DFT results

Fe5Ga (C2/m) by r2SCAN -> energy of formation -0.09 eV per atom
CoPSe (P213) by PBEsol+U -> mean electronic relative permittivity 19.77, long-wavelength refractive index (mean over directions) 4.446, birefringence (extraordinary less ordinary index) 0.000
AuCu4Sn (F-43m, no. 216) by PET-OMat-S (machine-learned potential) -> shear modulus (Hill average) 31.28 GPa, Young's modulus (Hill average) 86.01 GPa, elastic constant C11 148.9 GPa, elastic constant C12 97.59 GPa, elastic constant C44 35.73 GPa, Poisson's ratio (Hill average) 0.375
Ca2RhCuGa (Imm2), at 2 GPa by PBEsol -> density of states within about 0.2 eV of the Fermi level 0.512 states/eV per atom
LiBeP (P4/nmm), -0.75% uniaxial strain along [001] by mBJ -> computed band gap 1.81 eV
CdSe (Fm-3m), +2% biaxial strain in the (001) plane by HSE06 -> energy relative to the unstrained cell 6.674 meV/atom, mean in-plane stress, positive in tension 2.202 GPa
Al4AsSb3 (Pmm2) by PBEsol (remark: doubtful) -> static permittivity 13.1
CsNa2InCl6 (R3) by HISS -> computed smallest direct gap 5.923 eV, shear modulus (Hill average) 6.22 GPa, Young's modulus (Hill average) 16.39 GPa, elastic constant C11 23.84 GPa, elastic constant C12 11.17 GPa, elastic constant C13 9.51 GPa